Calculated properties

* YBiThO6 (No. 44): HSE calculated least direct gap 1.33 eV
* CaPtO3 (No. 182): HSE calculated least direct gap 4.15 eV, density 6.83 g/cm³, energy above competing phases 55 meV/atom
* BaCuGaH6 (No. 156): HSE calculated least direct gap 2.10 eV
* C2H4O2Se (No. 4): r²SCAN+D3 calculated least direct gap 3.47 eV
* Fe(OH)Cl2·H2O (No. 1): HSE06+D3 calculated least direct gap 3.22 eV, density 2.51 g/cm³
* chalcopyrite-type ZnGeP2: r²SCANh calculated least direct gap 2.08 eV, density 4.18 g/cm³, energy above competing phases -43 meV/atom [observed: smallest direct gap 2.37 eV (chalcopyrite, 298 K), density 4.17 g/cm³ (chalcopyrite)]
* CsMoO2F3 (No. 74): HSE calculated least direct gap 5.17 eV
* half-Heusler LiZnAs (F-43m): r²SCANh calculated least direct gap 1.72 eV, density 4.75 g/cm³, energy above competing phases -124 meV/atom [observed: band gap 1.5 eV (direct), density 4.58 g/cm³ (zincblende)]